Computed values

Compound  System  Functional  Remark  C_Q(⁶⁷Zn) [MHz]
amorphous InGaZnO4 of low density (4.75 g/cm³)  Zn atom (bonded to 4 O at 1.90 to 2.07 Å), defect-free, quenched sample 6  HSE06 on r²SCAN geometries  such values missed their lab check; a learned potential made the glass  23.4